Computed values

| Formula | System | Functional | Remark | Computed lowest min.-spin in-gap IB mean energy, E − E_VBM [eV] | Computed lower band edge of the lowest impurity band in the minority-spin channel inside the gap, above the valence-band top [eV] | Computed upper band edge of the lowest minority-channel dopant band within the bandgap, referenced to the VBM [eV] | Occupation of the lowest in-gap minority-spin impurity band [%] | Localization on Ta of the lowest minority-spin impurity band in the gap [%] | Percentage of the lowest-energy minority-spin dopant-induced gap band residing on atoms next to tantalum [%] |
|---|---|---|---|---|---|---|---|---|---|
| Zn2SnO4 (P4122):Ta_Zn 6.25%, 1.5×10²¹ cm⁻³ | neutral impurity under periodic boundary conditions, site surrounded by 6 O, site-symmetry group 1, cell held at the undoped r2SCAN lattice, without spin-orbit coupling | HSE06 on r²SCAN geometries | not checked against measurements | 0.12 | 0.03 | 0.23 | 100 | 1 | 11 |